## ZnBi2TiO6 [R3]
revPBE0 results
calculated bandgap energy: 4.8 eV